r2SCAN+SOC gives TaPt₂ (space group Immm) (12 GPa) a density of states within about 0.2 eV of the Fermi energy of 0.477 states/eV per atom and an average electron speed at the Fermi level of 6.373 10⁵ m/s.

GGA-PBEsol predicts that NaLi₂V₃O₆ (space group Cm) has a lowest zone-centre optic mode frequency (negative when imaginary) of 212.7 cm^-1.

GGA-PBEsol gives Ti₃Ga (space group Pmmn) a density of states within about 0.2 eV of the Fermi energy of 0.902 states/eV per atom.

r²SCAN gives Cu₂CdSnSSe₃ (space group Cm) an average volume per atom of 24 Å³/atom.

GGA-PBEsol gives Al₅P₂As₃ (space group Imm2) a harmonic mean of the directional hole effective masses of 0.314 m0, a Voigt–Reuss–Hill shear modulus of 41.97 GPa, an aggregate Young's modulus Y (VRH) of 106.7 GPa, a Poisson's ratio (Voigt–Reuss–Hill average) of 0.272 and an empirically predicted hardness HV of 6.337 GPa.

HLE17 predicts that SnS₂ (stannic sulfide) (space group Fd3̄m) (shear strain of +3.6% between the [001] and [110] directions) has a calculated bandgap of 1.5 eV. When SnS2 (P-3m1) is measured, the band gap is 2.1 eV (n-type).

TASK gives cubic double perovskite strontium aluminum niobate (uniaxially strained by +1.5% along [111]) a calculated minimum direct band gap of 3.888 eV.

EAM (force field) predicts that Co₄CuAgAl₄ (space group Pm) (remark: doubtful: it relaxed to a cell whose proportions differ from the given one's by over 8%) has a Voigt–Reuss–Hill shear modulus of 41.66 GPa, an aggregate Young's modulus Y (VRH) of 111.0 GPa, a frequency of the highest optical mode at Γ in the computed cell of 353.3 cm^-1, a mixing enthalpy with respect to R3m Co₂AgAl₂ and R3m Co₂CuAl₂ of 1.829 meV/atom, a Poisson's ratio (Voigt–Reuss–Hill average) of 0.333 and a polycrystalline longitudinal sound velocity of 5.210 km s⁻¹.